Calculated properties

We ran PBEsol+DMFT on CoRu5Ni6Cu3 (P31m) and found that its maximum long-time d-shell magnetic moment in the paramagnetic phase is 0.407 μB, its largest instantaneous d-electron local moment is 1.558 μB and its mass enhancement m*/m is 1.592. We ran PBEsol+DMFT on Zr4NiSn (P4/mcc) and found that its maximum long-time d-shell magnetic moment in the paramagnetic phase is 0.069 μB and its largest instantaneous d-electron local moment is 1.062 μB. When Fe substituting for W (12-fold site) in W (Pm-3n) (1 in 32) is calculated with PBEsol+DMFT, the maximum long-time d-shell magnetic moment in the paramagnetic phase is 0.952 μB and the largest instantaneous d-electron local moment is 2.024 μB. We ran PBEsol+DMFT on the point defect Cd(Co) (site 2 of 2) in cobalt pyroborate (Co2B2O5) (P-1) (1-in-8 replacement) and found that its maximum long-time d-shell magnetic moment in the paramagnetic phase is 2.899 μB and its largest instantaneous d-electron local moment is 2.917 μB. We ran PBEsol+DMFT on RbNiInCl6 (P312) and found that its maximum long-time d-shell magnetic moment in the paramagnetic phase is 1.877 μB and its largest instantaneous d-electron local moment is 1.911 μB. We ran PBEsol+DMFT on the point defect V(Cr)⁰ in InCr4NiSe8 (F-43m) (supercell of 28 atoms) and found that its maximum long-time d-shell magnetic moment in the paramagnetic phase is 3.181 μB and its largest instantaneous d-electron local moment is 3.413 μB. We ran PBEsol+DMFT on V2CoGa (P4/mmm) and found that its maximum long-time d-shell magnetic moment in the paramagnetic phase is 0.434 μB and its largest instantaneous d-electron local moment is 1.890 μB. We ran PBEsol+DMFT on Ta2Co6B (111) (Fm-3m) (8.5 Å thick film) and found that its maximum long-time d-shell magnetic moment in the paramagnetic phase is 0.289 μB, its largest instantaneous d-electron local moment is 1.453 μB and its mass enhancement m*/m is 1.589.